DFT results

crystal; symmetry; system; theory; remark; result
Ni3Sb(100) surface; I4/mmm; 9.2 Å thick film; PET-OMat-S (machine-learned potential); -; specific surface energy 1.64 J m-2
ScInTe3; Cmc21; 2D form, 2-layer slab; rVV10; -; reciprocal of the direction-averaged inverse hole effective mass 0.216 m₀
Pt5In; C2/m; -; r²SCAN-L; doubtful: it includes the strain energy of another functional's geometry; heat of formation -0.24 eV/atom
Hf4IrZn3; Pmmm; -; SCAN+rVV10; -; near-Fermi-level density of states (DOS, window half-width ≈ 0.4 eV) 0.510 states/eV per atom
Fe2Pt2Pd5; C2/m; -; PBEsol+DMFT; -; "long-time d-shell moment in the paramagnet (maximum over sites) 2.899 Bohr magnetons; max. d-shell μ_inst 3.031 Bohr magnetons"
Y3NiIn5(10-10) surface; P-62m; 6.4 Å thick film; vdW-DF-cx; -; workfunction 3.34 eV
TiNbWRu; Pmmm; neutral W-on-Nb antisite defect (W_Nb), 32-atom simulation cell; HSE06 hybrid DFT; -; near-Fermi-level density of states (DOS, window half-width ≈ 0.4 eV) 0.471 states/eV per atom
MoCoNi2Si5(010) surface; Imm2; 7.6 Å thick film; r²SCAN+rVV10; -; near-Fermi-level density of states (DOS, window half-width ≈ 0.2 eV) 0.426 states/eV per atom
Zr2RhPt3Si4; P-4m2; neutral vacant Si site (Va_Si) (site 3 of 3), 40-atom supercell, referenced to the pure elements; MS-B86bl; doubtful: it includes the strain energy of another functional's geometry; E_f 3.52 eV
NbPtGe(11-20) surface; P-6m2; 12.9 Å thick film; MS-PBEl; doubtful: it includes the strain energy of another functional's geometry; specific surface energy 1.67 J m-2
Y3Pd2(100) surface; P4/mbm; 7.7 Å thick film; MEAM (force field); -; specific surface energy 2.49 J m-2
HfPt2O6; P-31m; -; HISS; -; conduction-band effective mass 0.73 m₀
silver(II) fluoride(101) surface; I4/mcm; 11.1 Å thick film; r2SCAN meta-GGA; doubtful: the cells may differ in a second way, such as a distortion that only some of them made, so their differences needn't come from the stated change; specific surface energy 0.49 J m-2
LaAuZn2Ge(100) surface; I4mm; 6.3 Å thick film; DFT (PBEsol); doubtful: the cell's symmetry or starting geometry may have kept it from a lower structure; specific surface energy 1.26 J m-2
WC-type zirconium monotelluride; -; Zr-site Sr (Sr_Zr), substituted fraction x = 1/18; r²SCAN+SOC; -; near-Fermi-level density of states (DOS, window half-width ≈ 0.4 eV) 0.398 states/eV per atom
Cd3S2Se(010) surface; Cc; 7.3 Å thick film; HSEsol; -; electron affinity 4.09 eV